- Cd3Pt6CoNi2 (space group C2/m): MACE-MPA-0 (machine-learned potential) average volume per atom 15.5 Å³/atom
- Y2CrN (space group C2/m): MACE-MPA-0 (machine-learned potential) average volume per atom 19.5 Å³/atom